formula & symmetry & functional & unit cell dimension a [Å] & c-axis lattice parameter [Å] & ρ [g cm⁻³] & mean nearest-neighbour distance [Å] \\
\hline
tetragonal AlCs$_{2}$F$_{5}$ & P4/mmm & HSE & 6.642 & 3.860 & 3.781 & 2.132 \\